Computed values

## CeScSi [I4/mmm], -3% isotropic strain within the (001) plane
SevenNet-0 (machine-learned potential) results
total energy per atom referenced to zero strain: 14.54 meV atom⁻¹
mean in-plane stress σ∥ (positive = tensile): -3.327 GPa